Calculated properties

formula	symmetry	case	method	surface energy [J m⁻²]
K2Cu2ThS4 (potassium copper thorium sulfide)	#12	(001) surface	r²SCAN	0.29
LuTa4Re3Os2 intermetallic	#166	(10-11) surface	r²SCAN	3.27